DFT results

Tl2In2Te3 (space group R-3m), element: Te; r²SCAN; average screening-induced shift of the tellurium 3d5/2 level: 0.45 eV
trigonal Al3PbTe4 (space group #164), element: Te; r²SCAN; average screening-induced shift of the tellurium 3d5/2 level: 0.89 eV
LuPt2Te6 (space group P-3m1), element: Te; r²SCAN; average screening-induced shift of the tellurium 3d5/2 level: 0.26 eV
orthorhombic Ir2Dy7Te2 (space group #44); r²SCAN; average screening-induced shift of the tellurium 3d5/2 level: 0.71 eV
trigonal Al2Pb2Te5 (space group #164), element: Te; r²SCAN; average screening-induced shift of the tellurium 3d5/2 level: 0.79 eV